Computed values

Within RPBE on r2SCAN geometries, Al on Ti's site in amorphous Ti42Si8N50 (mean over sites) (remark: not checked against measurements; a learned potential made the glass; only 2 sites gave a value; sites were chosen for an easy hop of the host's atom) is found to have a binding energy to a neighbouring Ti vacancy (positive if they attract) of 0.14 eV and an activation energy of the vacancy hop relative to Ti's own (barrier difference less binding) of -0.62 eV.